First-principles data

Measurements on unstrained RhTi (phase not stated) find a band gap of 0 eV (a metal, no gap). LDA gives L10 RhTi (strained +4.5% in shear between [100] and [001]) a computed band gap of 0.00 eV.